Zn2TaP3 (Cmc2_1) / r²SCAN / modulus of elasticity in shear: 24 GPa / Young's modulus of elasticity: 66 GPa
TaN (P6_3/mmc) / r²SCAN / modulus of elasticity in shear: 235 GPa / Young's modulus of elasticity: 578 GPa [measured: TaN (hexagonal): Young's modulus = 590 GPa]